crystal	case	theory	remark	result
freestanding anatase (I41/amd) TiO2 (100) slab with 8 cation layers	2×1 cell, with 2 × (3 O replaced by 2 N) on each face per 72 Å² cell	r2SCAN+rVV10	not checked against measurements	mean cation Bader charge in cation layer 1 (counted from the surface, mean of both faces) 2.12 e; mean cation Bader charge in cation layer 2 (counted from the surface, mean of both faces) 2.27 e; mean cation Bader charge in cation layer 3 (counted from the surface, mean of both faces) 2.33 e; mean cation Bader charge in cation layer 4 (counted from the surface, mean of both faces) 2.36 e
single-layer α-In2Se3-structured AlInS3 with atomic planes S/Al/S/In/S from the bottom up	the polar form is the one with its fourfold metal below, in a form with sixfold metals and the middle anion centred (AbCaB), on the polar form's lattice	HSE06 on r2SCAN+rVV10 geometries	not checked against measurements	energy relative to the polar form 370.15 meV per 5-atom cell
reaction TaF5* → TaF4* + F* on Al-terminated Al3Ta(110) precovered with 7.2 CH3 per nm²	1.4 nm² cell	rev-vdW-DF2	this method missed its lab check on clean surfaces' barriers; an adsorbed state may be short-lived; the layer has a lower arrangement that the search missed; the saddle has no imaginary mode on a rigid slab; the layer rearranges into a lower form than its reference	activation barrier from the adsorbed reactant 0.32 eV
single Zn atom adsorbed at an A-type, square-microfaceted step of Ag(111)	-	transition-state theory on PBEsol with r2SCAN+rVV10's prefactor	the same calculation in r2SCAN+rVV10 missed its lab check on barriers	rate per path of hopping along the step's foot (25 °C) 9.6e+06 s⁻¹; rate per path of hopping along the step's foot (100 °C) 1.3e+08 s⁻¹; rate per path of hopping along the step's foot (250 °C) 2.5e+09 s⁻¹; rate per path of hopping along the step's foot (400 °C) 1.3e+10 s⁻¹